Calculated properties

| Crystal | Symmetry | Functional | Result |
|---|---|---|---|
| CdSb2S4 | C2/m | r2SCAN+D4 | magnetic moment 0.0 μB per atom |
| NaBiF6 (sodium hexafluorobismuthate) | R-3 | r2SCAN+rVV10 | total (electronic + ionic) dielectric constant 4 |
| Na4Mg4Bi3Sb | Pmc21 | r2SCAN | ρ 4.72 g/cm3; ΔE vs. competing phases 43 meV/atom; E_coh per atom 2.23 eV atom⁻¹ |
| hafnium indium carbide MAX phase | P63/mmc | r2SCAN+rVV10, from the Fermi surface | average plasma frequency 4.23 eV |
| SnMgAc2O6 | R-3 | r2SCAN | heat of formation -3.1 eV atom⁻¹ |
| AcTe | P63/mmc | r2SCAN | solar-weighted absorptance of a planar surface 49 %; luminous transmittance in daylight (200 nm film) 1 % |
| Li2MgH4 | I4/mmm | r2SCAN | heat of formation -0.3 eV atom⁻¹ |
| MoTiH4 | P4/mmm | PBEsol | magnetic moment 0.0 μB per atom |